Computed values

Formula & Case & Functional & Remark & Result \\
\hline
elementary step HCOOH* → HCO* + OH* over Ir(211) in the presence of 9.1 preadsorbed CO species per nm² & supercell area of 1.09 nm² & RPBE//rev-vdW-DF2 & - & reverse barrier referenced to the products adsorbed separately 0.63 eV; transition-state energy referenced to the vapour-phase reactant 2.04 eV; transition-state energy relative to that on the clean surface, both referenced to the gas phase 1.81 eV \\
N$_{2}$H$_{4}$* dissociation to NH$_{2}$NH* + H* on C$_{2}$H$_{5}$/Ru(0001) with 5.9 C$_{2}$H$_{5}$ species/nm² & supercell area of 1.02 nm² & RPBE//rev-vdW-DF2 & - & reverse barrier referenced to the products adsorbed separately 1.47 eV; transition-state energy relative to that on the clean surface, both referenced to the gas phase 1.16 eV \\
the reaction SiH2I2* → SiHI2* + H* on Si-terminated Mo3Si(110) precovered with 3.0 CO per nm² & 1.35 nm² cell & RPBE//rev-vdW-DF2 & - & reverse barrier referenced to the products adsorbed separately 0.09 eV; transition-state energy referenced to the vapour-phase reactant -0.67 eV; transition-state energy relative to that on the clean surface, both referenced to the gas phase 0.14 eV \\
reaction HF* → F* + H* on Si-terminated PtSi(011) (axes b < a < c) precovered with 5.7 F per nm² & supercell area of 1.58 nm² & r²SCAN+rVV10//rev-vdW-DF2 & the same calculation in rev-vdW-DF2 missed its lab check on clean surfaces' barriers; the surface itself rearranges; the layer rearranges into a lower form than its reference; an adsorbed state may be short-lived; counts from the reactant's rearranged layer; the top may be too high, as its layer is in a higher form than the reactant's & reverse barrier referenced to the products adsorbed separately 1.77 eV \\